{"compound": "amorphous phase of In-Ga-Zn-O with 1:1:2 cation stoichiometry", "system": "nearest metal to an H on metal at an O vacancy holding one H (charge -1; with two electrons trapped on metals)", "method": "LAK on r2SCAN geometries", "remark": "such values missed their lab check; a learned potential made the glass; most sites may ionize in a larger cell; some sites include a lasting rearrangement of the glass; most sites are probably less stable than at charge +1", "size of the quadrupole coupling C_Q of ⁷¹Ga (mean over 10 sites where that is Ga) [MHz]": 15.6, "size of the quadrupole coupling C_Q of ⁷¹Ga (lowest of 10 sites where that is Ga) [MHz]": 3.8, "size of the quadrupole coupling C_Q of ⁷¹Ga (highest of 10 sites where that is Ga) [MHz]": 29.3, "scatter (1σ) of the size of the quadrupole coupling C_Q of ⁷¹Ga (over 10 sites where that is Ga) [MHz]": 7.2}
{"compound": "non-crystalline InGaZnO4 formed by cooling at 3 kelvin per picosecond", "system": "metal with a share of the trapped electrons at an O vacancy holding one H (charge -1; with two electrons trapped on metals)", "method": "LAK on r2SCAN geometries", "remark": "such values missed their lab check; a learned potential made the glass; some sites may ionize in a larger cell; some sites include a lasting rearrangement of the glass; most sites are probably less stable than at charge +1", "size of the quadrupole coupling C_Q of ⁷¹Ga (mean over 24 sites where that is Ga) [MHz]": 24.5, "size of the quadrupole coupling C_Q of ⁷¹Ga (lowest of 24 sites where that is Ga) [MHz]": 9.8, "size of the quadrupole coupling C_Q of ⁷¹Ga (highest of 24 sites where that is Ga) [MHz]": 51.9, "scatter (1σ) of the size of the quadrupole coupling C_Q of ⁷¹Ga (over 24 sites where that is Ga) [MHz]": 9.8}